Computed values

Within HSE, a disordered solid solution of Ag0.5Cu0.5GaO2 [R-3m] is found to have a bandgap calculated with spin–orbit coupling (SOC) of 2.13 eV, a smallest vertical energy gap at the Brillouin-zone points calculated of 4.30 eV and a calculated band-gap bowing of 0.47 eV.

rhombohedral Br2 O1 Pa1 [R3m] was studied in r2SCAN+rVV10, where its bandgap calculated with spin–orbit coupling (SOC) equals 0.00 eV.

Within HSE, a disordered solid solution of InAs0.889Sb0.111 [F-43m] is found to have a bandgap calculated with spin–orbit coupling (SOC) of 0.23 eV, a calculated band-gap bowing of 0.67 eV and a SOC-corrected bandgap bowing parameter of 0.74 eV.

Within HSE, a disordered solid solution of Sc0.369Y0.631N [Fm-3m] is found to have a bandgap calculated with spin–orbit coupling (SOC) of 1.05 eV, a calculated min. direct gap of 1.66 eV and a calculated band-gap bowing of -0.13 eV.

Within HSE, a random alloy of SrIn1.25Y0.75O4 [Pnma] is found to have a bandgap calculated with spin–orbit coupling (SOC) of 4.16 eV.

Within HSE, a random alloy of Mg0.5Ca0.5CN2 [R-3m] is found to have a bandgap calculated with spin–orbit coupling (SOC) of 5.01 eV, a smallest vertical energy gap at the Brillouin-zone points calculated of 5.74 eV and a calculated band-gap bowing of 0.69 eV.

Within HSE, a disordered solid solution of Ag0.5Cu1.5ZnSiS4 [Pc] is found to have a bandgap calculated with spin–orbit coupling (SOC) of 2.97 eV and a calculated band-gap bowing of 0.42 eV.

A disordered solid solution of Ga1.875Sc0.125O3 [C2/m] was studied in HSE, where its bandgap calculated with spin–orbit coupling (SOC) equals 4.28 eV and its calculated min. direct gap equals 4.39 eV.

Within r²SCAN, orthorhombic As2 Ba1 Pt1 [Cmcm] is found to have a bandgap calculated with spin–orbit coupling (SOC) of 0.00 eV.

A random alloy of Ca4Bi0.467Sb1.533O [I4/mmm] was studied in HSE, where its bandgap calculated with spin–orbit coupling (SOC) equals 1.22 eV, its calculated min. direct gap equals 1.81 eV, its calculated band-gap bowing equals 0.03 eV and its SOC-corrected bandgap bowing parameter equals 0.19 eV.

A disordered solid solution of Ag0.25Cu0.75InSe2 [I-42d] was studied in HSE, where its bandgap calculated with spin–orbit coupling (SOC) equals 0.75 eV and its calculated band-gap bowing equals 0.08 eV.

A disordered solid solution of CdTe0.257Se0.743 [F-43m] was studied in HSE, where its bandgap calculated with spin–orbit coupling (SOC) equals 1.26 eV, its calculated band-gap bowing equals 0.55 eV and its SOC-corrected bandgap bowing parameter equals 0.63 eV.

Within HSE, a random alloy of ZnTi0.875Ge0.125O3 [R-3] is found to have a bandgap calculated with spin–orbit coupling (SOC) of 4.78 eV, a calculated min. direct gap of 4.88 eV and a calculated band-gap bowing of 3.37 eV.

Within r2SCAN+rVV10, trigonal Bi4 In1 Te7 [P-3m1] is found to have a bandgap calculated with spin–orbit coupling (SOC) of 0.00 eV.

A disordered solid solution of CuGa0.733Rh0.267O2 [R-3m] was studied in HSE, where its bandgap calculated with spin–orbit coupling (SOC) equals 2.69 eV, its smallest vertical energy gap at the Brillouin-zone points calculated equals 3.72 eV and its calculated band-gap bowing equals 0.97 eV.

Within r²SCAN, triclinic Co1 Eu2 O14 S2 Te2 [P-1] is found to have a bandgap calculated with spin–orbit coupling (SOC) of 0.00 eV.